Calculated properties

When Ti$_{2}$Ga in I4/mcm, no. 140 is calculated with PBE, the density ρ is 5.48 g cm⁻³, the energy relative to competing phases is 91 meV atom⁻¹, the cohesive energy (E$_{coh}$) is 4.71 eV/atom and the DOS at E$_{F}$ is 1.16 per eV per atom.
We ran r²SCAN+rVV10 on RbSb2O3I in R3m and found that its volume per atom is 25.4 Å3/atom.
We ran r2SCAN on NaLiSi3O7 in C2221 and found that its net spin moment is 0.00 Bohr magnetons per atom.
When UAu2Bi7 in P4/nmm is calculated with r2SCAN, the E$_{form}$ is -0.07 eV/atom.